Calculated properties

## capture of a free electron by vapor-phase TiCl2(NH2)2 with dissociation to TiCl2(NH2)⁻ + NH2
CCSD(T)//ωB97X-D3(BJ) results
remark: not checked against measurements; a large triples correction
minimum energy thermochemically required for the reaction at 0 K: 2.44 eV

## electron-induced heterolysis WCl(OH) → WCl⁺ + OH⁻ in the gas phase
ωB97M-V//ωB97X-D3(BJ) results
remark: not checked against measurements; a ground state's spin is unsure
minimum energy thermochemically required for the reaction at 0 K: 11.49 eV

## gas-phase DEA reaction MoSF4 + e⁻ → MoSF3⁻ + F
ωB97M-V//ωB97X-D3(BJ) results
remark: not checked against measurements
minimum energy thermochemically required for the reaction at 0 K: 1.59 eV

## reaction RuBr(CO)4(g) + e⁻ → Ru(CO)4⁺(g) + Br⁻(g) + e⁻
r2SCAN-D4//ωB97X-D3(BJ) results
remark: not checked against measurements
minimum energy thermochemically required for the reaction at 0 K: 6.86 eV